[LDA] antipolar orthorhombic (Pbca) HfO2 doped with 3.12 cat.% Sr, charge-compensated by oxygen vacancies on 1.56% of the O sites, epitaxial constraint: polar phase (001), biaxial strain +2%, orientation of lowest energy for this phase, 1 SQS, Hf31SrO63 (remark: not checked against measurements): energy above the polar Pca2_1 film = -32.1 meV per formula unit